DFT results

Calculations on LaPt2Mg2 (P4/mmm) with hybrid DFT (HSE06) yield a cell volume per atom of 21 Å³ per atom.